First-principles data

## In6AlGaP8 (Amm2)
GGA-PBEsol results
theoretical direct gap E$_{g}$,dir: 0.935 eV

## P$_{4}$SO$_{6}$ (P2$_{1}$/c, #14)
rVV10 results
V/N: 16 Å3/atom

## Ir$_{3}$Mn (Cmcm, #63)
DFT-LDA results
theoretical energy gap: 0.0 eV

## Rh$_{3}$PO$_{7}$ (R3m, #160)
GGA-PBEsol results
density: 5.553 g/cm^3
average distance from each atom to its closest neighbor: 1.736 Å
cell parameter a: 8.277 Å
cell parameter along the c axis: 6.831 Å
avg. NN distance at the Rh site (5 neighbors): 2.004 Å

## hematophanite (Fe$_{3}$Pb$_{4}$O$_{8}$Cl), at 3 gigapascals
AM05 results
net magnetic moment μ: 0.7 Bohr magnetons per atom

## Ni$_{2}$BaSi (P6$_{3}$/mmc, #194)
GGA-PBEsol results
DOS within ~0.2 eV of E$_{F}$: 0.759 states/eV per atom
Hill-averaged shear modulus G$_{H}$: 29.80 GPa
VRH-averaged elastic modulus E: 79.55 GPa
stiffness matrix element C11: 170.6 GPa
stiffness matrix element C12: 65.98 GPa
stiffness matrix element C13: 36.83 GPa

## Ru$_{3}$V (P6$_{3}$/mmc, #194)
GGA-PBEsol results
E$_{f}$: -0.1 eV per atom

## SnCu$_{2}$SrSb$_{2}$ (P$\bar{3}$m1, #164)
GGA-PBEsol results
stiffness matrix element C33: 55.84 GPa
stiffness matrix element C44: 28.68 GPa
Poisson's ratio (Hill): 0.313
speed of sound (longitudinal, polycrystalline): 3.654 km/s
S-wave velocity of the polycrystalline material: 1.906 km/s
Debye temperature derived from elastic moduli: 220.4 K

## GeBi$_{2}$Se$_{2}$Te$_{2}$ (R$\bar{3}$m, #166)
SevenNet-l3i5 (machine-learned potential) results
remark: doubtful: it relaxed to a cell whose proportions differ from the given one's by over 8%
V/N: 30 Å3/atom

## Al$_{4}$Ge$_{4}$Te$_{3}$S (Pm, #6)
GW (G0W0 from r²SCAN) results
theoretical energy gap: 1.5 eV

## MgSiSe$_{3}$ (C2/c, #15)
GGA-PBEsol results
direction-averaged hole mass m$_{h}$ (harmonic mean): 1.129 m0

## IrCuN4 (Cmmm)
N12 results
E$_{f}$: 1.6 eV per atom

## n = 3 Ruddlesden–Popper Ti$_{3}$Sr$_{4}$O$_{10}$, at 12 gigapascals
r2SCAN meta-GGA results
electron effective mass m*: 0.62 m0

## In$_{6}$CuCo$_{5}$ (Cmmm, #65)
r2SCAN meta-GGA results
remark: doubtful
K$_{0}$: 119 GPa

## Ta$_{2}$Sr$_{2}$O$_{7}$ (Cmc2$_{1}$, #36), uniaxially strained by +0.75% along [010]
GGA-PBEsol results
remark: doubtful
direction-averaged hole mass m$_{h}$ (harmonic mean): 1.796 m0

## PbNiFe$_{2}$ (P4/mmm, #123)
PBEsol+DMFT results
maximum dynamically screened moment of a d shell in the paramagnetic state: 2.310 μB
largest equal-time local magnetic moment of any d shell: 2.595 μB